First-principles data

Within LAK on r2SCAN geometries, an O atom (bonded to 3 In and 1 Zn; 3.54 Å from the defect) at interstitial H (charge +1; as a hydroxyl; nearest metals In at 2.6 Å, In at 2.7 Å, In at 2.7 Å, In at 3.0 Å and In at 3.1 Å) in amorphous phase of In-Ga-Zn-O with 4:1:1 cation stoichiometry (remark: such values missed their lab check; a learned potential made the glass) is found to have a C_Q(¹⁷O) of 1.87 MHz.
A Si atom (in Cl5Si2; bonded to 2 Cl and Si, and to As of the surface) of reacted Si2Cl6 (split into Cl5Si2 (on As) and Cl (on Ga)) on clean (110)-oriented GaAs surface (θ = 0.74 nm⁻²) was studied in r2SCAN ΔSCF on r2SCAN+rVV10 geometries (remark: its lab check passed, but had no case like this; other products may be lower), where its BE(Si 2p3/2) relative to E_vac of the surface prior to adsorption (single-line experimental calibration) equals 107.01 eV.
A surface Si atom (bonded to H and 3 Si; 2.0 Å below the adsorbate-free surface's top heavy atom) beside intact adsorbed RuO4 on Si(110), with one H on each top Si atom (coverage 0.80 per nm²) was studied in r2SCAN+rVV10 (remark: at best metastable, as a reacted form is lower; a bond of the surface opens), where its internuclear distance of the silicon-hydrogen bond equals 1.51 Å, its minimum bond distance r_min(Si–Si) equals 2.33 Å and its maximum bond distance r_max(Si–Si) equals 2.35 Å.
Within r2SCAN+rVV10//rev-vdW-DF2, CH3O(ads) on Cl-precovered Mo(110) with an Cl areal density of 5.3 × 10^14 cm⁻² (1.12 nm² surface supercell) (remark: the same calculation in rev-vdW-DF2 missed its lab check on clean surfaces) is found to have a formation energy taking CH4(g), H2O(g) and H2(g) as reference states of -0.21 eV and a change in adsorbate binding energy from the clean surface (positive = weakened, negative = strengthened) of 0.36 eV.
CHC(O)CCHCHC(ads) → CCHCHCCO(ads) + CH(ads) on Pt(111) was studied in rev-vdW-DF2 (remark: not checked against measurements), where its reaction energy at infinite separation of the adsorbed species equals -0.73 eV.
Al randomly substituted for Ni in cubic Ni3Al (trinickel aluminide) [Pm-3m] (16% of Ni sites or 12.0 defects per 100 total sites, initial magnetic moments parallel) was studied in LDA on PBEsol geometries (remark: any ferromagnetism of this host is weak, and may not be real), where its mean absolute local magnetic moment equals 0.00 μB and its maximum magnitude of the on-site magnetic moment equals 0.00 μB.
the reaction CH3OH* → CH3O* + H* on Ru(10-15) precovered with 1.2 DMBD per nm² (1.69 nm² cell, dmbd: 2,3-dimethylbutadiene) was studied in harmonic transition-state theory on RPBE//rev-vdW-DF2 (remark: any barrier to entering the layer is left out), where its log10 of the reactive sticking probability at 300 °C, assuming no blocking by the layer equals -5.0.
Within ωB97M-V/SMD//B3LYP-D4, the cleavage of the Sc–O bond by H2O2 (O–O bond retained) in water for the ScF2(H2O)-OSc(OH)2(H2O) cluster model of Sc2O3 (3 additional explicit waters, etchant concentration 1 mol/L, via initial coordination of the entering group to the metal) (remark: this method missed its lab check; the metal has fewer neighbors than in many solids, so may react far more easily than its film; the metal may hold too few waters; ωB97M-V's barriers on metals are below measured ones; forms with a further bridge, which can be much lower, were left out) is found to have a gas-phase electronic contribution to the activation free energy at 25 °C of 78.5 kJ mol⁻¹, a ΔΔG‡_solv (continuum model, 25 °C) of -34.5 kJ mol⁻¹, a zero-point energy contribution to the Gibbs free energy of activation at 25 °C of 0.3 kJ mol⁻¹, a thermal enthalpy contribution to the Gibbs free energy of activation at 25 °C of -5.3 kJ mol⁻¹ and an activation entropy term −TΔS‡ at 25 °C of 10.7 kJ mol⁻¹.
Within harmonic transition-state theory on RPBE//rev-vdW-DF2, the reaction RuH2(PF3)4* → RuH2(PF3)3* + PF3* on Al/Ru-terminated RuAl(110) (remark: only an estimate, as no saddle converged) is found to have a log10 k_b (s⁻¹ per site, unit coverages) at 300 °C of -14.6 and a log10 of the reactive uptake coefficient per gas-surface collision at T = 300 °C of -13.5.
Within HSE06, a Si vacancy near the interface of pseudomorphic Si on Si0.75Ge0.25(001) (2.0 Å into the Si from interface 1, at a site bonded to 4 Si) (remark: one site in one model; this method missed its lab check) is found to have an isotropic HFCC (29Si) of the atom with the largest spin population, charge state +1 of -240.7 MHz.
Within HSE06, complex of one oxygen vacancy and 2 hydrogen atoms near the a-HfO2/a-Al2O3 interface (in the amorphous Al2O3, 0.1 Å away from interface 1) (remark: one site in one model; this method missed its lab check) is found to have an isotropic HFCC (177Hf) of the atom with the largest spin population, charge state +1 of 108.7 MHz.
Fe on Ga's site with added H near the interface of Si3N4 on the polar faces of GaN (3.2 Å deep in GaN, interface 1, Ga-face (0001) GaN/Si3N4) was studied in r2SCAN (remark: one site in one model; not checked against measurements), where its H binding energy (positive if bound) relative to interstitial H 4.9 Å into GaN, Fermi level at the GaN VBM equals -0.01 eV.
An O atom (bonded to 1 In and 3 Zn; 3.27 Å from the defect) at an O vacancy (charge 0; the missing O was bonded to 1 In and 2 Zn; nearest metals Zn at 1.6 Å, Zn at 1.6 Å, In at 1.9 Å, Zn at 3.3 Å and Zn at 3.4 Å) in a-In-Zn-O (cation ratio In:Zn = 1:2) was studied in HSE06 on r2SCAN geometries (remark: such values missed their lab check; a learned potential made the glass), where its C_Q(¹⁷O) equals -2.31 MHz.
Within r2SCAN, Co substituting for Si at the (211) twin boundary in C11b MoSi2 (substituting on the most open Si site, one solute atom per 0.85 nm²) (remark: not checked against measurements) is found to have a bulk-to-segregation-site energy difference for the solute, substitutional in bulk MoSi2 as reference (negative = exothermic segregation) of -1.32 eV.
the gas-phase oxidative addition WCp2 + Cl2 → WCp2Cl2 was studied in r2SCAN-D4//ωB97X-D3(BJ) (remark: the same calculation in ωB97M-V missed its lab check on activation energies; spin-contaminated; strong spin-orbit coupling is left out), where its 298 K activation enthalpy for the singlet channel measured from the separated-reactant asymptote equals 6.4 kJ mol⁻¹.
SiH3CH3(ad) → SiH2CH3(ad) + H(ad) on Ni/Si-terminated NiSi(111) precovered with 6.9 × 10¹⁴ Cl atoms/cm² (1.16 nm² surface supercell) was studied in harmonic transition-state theory on optB88-vdW//rev-vdW-DF2 (remark: the same calculation in rev-vdW-DF2 missed its lab check on clean surfaces' barriers; the saddle has no imaginary mode on a rigid slab; the surface itself rearranges), where its decadic logarithm of the forward rate coefficient in s⁻¹ at 200 °C equals 6.0, its decadic logarithm of the forward rate coefficient in s⁻¹ at 300 °C equals 7.0 and its decadic logarithm of the forward rate coefficient in s⁻¹ at 400 °C equals 7.7.
Within HSE06, a manganese substitutional on aluminum in zinc-blende aluminum arsenide (lowest formation energy configuration for each q) (remark: not checked against measurements) is found to have a ΔE_f (q = 0) at a hydrostatic volume change ΔV/V_0 = -1.5% of 29 meV, a ΔE_f (q = 0) at a hydrostatic volume change ΔV/V_0 = +1.5% of -30 meV, a strain-induced change in formation energy of the defect in charge state 0, most favourable orientation, (001) biaxial strain of -2% of -46 meV, a strain-induced change in formation energy of the defect in charge state 0, most favourable orientation, (001) biaxial strain of +2% of -158 meV, a change in defect formation energy at -1% strain under uniaxial stress along [110] for charge state 0, most favorable orientation of -43 meV and a change in defect formation energy at +1% strain under uniaxial stress along [110] for charge state 0, most favorable orientation of -35 meV.
The etch step COF2(g) → COF (on 1 Ga and 1 O) + F (on 2 Zn), with the surface's O-Ga and In-O formed (COF2 breaking its C-F bond) on amorphous InGaZnO4 (bare surface) (1.16 nm² supercell) was studied in r2SCAN+rVV10 (remark: one patch of a glass that a learned potential made), where its calculated E_g of the thin slab before reaction, surface states included equals 1.92 eV and its calculated thin-slab band gap including surface states with the products adsorbed equals 1.63 eV.
Within HSE06 on r2SCAN+rVV10 geometries, wurtzite AlN alloyed with Mg and Zr at 8.33% and 8.33% of the cation sites, respectively ((0001) film under +1% biaxial strain, one quasirandom Al40Mg4Zr4N48 supercell, lowest of the unconstrained polarization-reversal paths found, 48 f.u. reversed) is found to have a calculated bandgap (at the transition state) of 3.49 eV.
Within RPBE//rev-vdW-DF2, SiH2I2* → SiH2I* + I* over Si-terminated NbSi2(10-12) in the presence of 7.8 CH3O per nm² (1.53 nm² surface supercell) (remark: the saddle has no imaginary mode on a rigid slab; the surface itself rearranges; the layer rearranges into a higher form than its reference, and a lower one may exist; any barrier to entering the layer is left out) is found to have an E_TS − E(gas-phase reactant) of 5.11 eV.
Within r2SCAN, a Zn atom (neighbours O at 1.91, 1.98 and 2.08 Å; H at 1.63 Å; nearest metal Zn at 2.73 Å; 1.63 Å from the defect) at interstitial H (charge -1; as H on metal; nearest metals Zn at 1.6 Å, Zn at 1.7 Å, Zn at 2.0 Å, Zn at 2.7 Å and Zn at 3.4 Å) in amorphous Ga-Zn oxide (Ga:Zn = 1:2) (remark: not checked against measurements; a learned potential made the glass; usually not the lowest form at this charge; without the cell's charged background, about 0.2 eV higher per unit of positive charge; with the core hole its sign may differ) is found to have an initial-state contribution to the Zn 1s binding energy shift from the average over Zn atoms in the defect-free film of 0.38 eV and an initial-state Zn 1s core-level shift (CLS) from the same atom's binding energy in the pristine structure of 0.50 eV.
A boron substitutional on silicon adjacent to a boron substitutional on silicon in 3C-silicon carbide [F-43m] (3C host, defect with charge 0 and Cs point-group symmetry) was studied in PBEsol at r2SCAN's lattice, where its defect bond length d_B-C (shortest) equals 1.609 Å and its mean B–C distance over 3 neighbors of the defect B with the longer nearest-C distance equals 1.636 Å.
adsorbed AlH(CH3)2 splitting into adsorbed AlH(CH3) and CH3 on the η2-CuAl(001) slab (Al/Cu-terminated, axes b < c < a) was studied in RPBE//rev-vdW-DF2 (remark: no saddle was found on the path), where its activation energy along the proposed path, from the adsorbed reactant equals 0.09 eV and its peak energy of the proposed reaction pathway with respect to the gaseous reactant equals -0.93 eV.
Within rev-vdW-DF2, AlCl(ads) on NiAl(100) with Al termination is found to have a shortest adsorbate-surface Al-Al bond length of 2.67 Å and a d(Al–Cl) in the adsorbate of 2.13 Å.
GaN(10-10) with NH2 singly capping each uppermost Ga and H singly capping each uppermost N, 4.1 NH2 per nm² of which are substituted by Cl (surface unit cell of 0.99 nm²) was studied in r2SCAN+rVV10, where its Q_Bader (mean) of added Cl bound to 1 Ga equals -0.65 e and its d_Cl-Ga (avg.), added Cl bound to 1 Ga equals 2.218 Å.
Within LAK on r2SCAN geometries, a Zn atom (bonded to 4 O at 1.86 to 2.35 Å) in a-Ga-Zn-O (cation ratio Ga:Zn = 5:1) (undefected host, quenched structure no. 7) (remark: such values missed their lab check; a learned potential made the glass) is found to have a ⁶⁷Zn quadrupole coupling C_Q (eQV_zz/h) of 45.3 MHz.
Within PBEsol ΔSCF on r2SCAN+rVV10 geometries, a Hf atom (bonded to 4 N, and to 2 O of the surface) of intact adsorbed Hf(NMe2)4 on hydroxylated m-ZrO2(-111) slab with 4.5 bridge-bonded OH per nm² of surface (θ = 0.75 nm⁻²) (remark: its lab check passed, but had no case like this; its calibration, in a metal, may not carry over; a bond of the surface opens; less sure for a transition metal in a compound) is found to have a BE(Hf 4f7/2) relative to E_vac of the surface prior to adsorption (single-line experimental calibration) of 20.14 eV.
Co in solid solution in tetragonal IrO2 (iridium oxide) [P42/mnm] (rich limits from the elemental reference phases or the onset of spontaneous vacancy formation, neglecting secondary compound phases) was studied in PBEsol on r2SCAN geometries (remark: the same calculation in r2SCAN missed its lab check; this route is in doubt), where its Q (V_Ir mechanism, equilibrium, Ir-rich, from the most stable site) equals 7.17 eV and its equilibrium activation energy Q for diffusion via Ir vacancies in the O-rich limit, measured from its lowest-energy site equals 4.51 eV.
A Ga atom (bonded to 5 O; 3.58 Å from the defect) at an O vacancy with one H 2.5 Å away (charge -1; as H on metal; the missing O was bonded to 3 In; the metals nearest to the vacant site are In at 1.9 Å, In at 2.2 Å, In at 2.4 Å, In at 2.5 Å and Ga at 3.6 Å) in amorphous phase of In-Ga-Zn-O with 5:1:6 cation stoichiometry was studied in HSE06 on r2SCAN geometries (remark: such values missed their lab check; a learned potential made the glass; it may ionize in a larger cell; metals trap two of the electrons, and in HSE06 such forms are almost never as stable as charge +1; includes a lasting rearrangement of the glass), where its C_Q(⁷¹Ga) equals -26.3 MHz.
A bromine substitutional on tellurium in cubic ZnTe (zinc telluride) [F-43m] (using elemental reference phases for the atomic chemical potentials) was studied in rev-vdW-DF2 with HSE06 band edges (remark: not checked against measurements), where its defect formation energy at mid-gap equals 0.30 eV and its equilibrium charge state for a mid-gap Fermi level equals 1 e.
Within r2SCAN+rVV10, the etch step Cl(g) → Cl (on the site's own Ge), with none of the surface's bonds parted, though Ge-Ge is stretched to 3.0 Å (the first reaction of Cl• near the Ge-Si dimer bond of (*Ge)2(*SiCl)GeCl) on Si0.5Ge0.5(100)-2×1 capped with one Cl per dimer atom (Ge site with starting neighbours Cl 2.16 Å, Ge 2.44 Å, Ge 2.45 Å, Si 2.47 Å, cell area 1.22 nm²) (remark: one random arrangement of the alloy; without the halogen atom's spin-orbit coupling) is found to have a zero-point correction to the adsorption energy before reaction of 0.01 eV.
Within ωB97M-V/SMD//B3LYP-D4, the first intermediate of Si-Ge bond rupture in SiH2(OH)-GeH3 (cluster representation of SiGe) by HF2⁻ and NH4⁺ in water (3 further explicit waters, etchant at 1 mol/L, its parts already together, associative path; at this point: adduct) is found to have a Si-Ge Wiberg bond order (bond to the leaving group) of 0.95, an IAO partial charge of the central Si of 0.91 e, an IAO partial charge of the leaving germanium atom of 0.18 e and a Wiberg bond index (WBI) for the new Si-F bond of 0.26.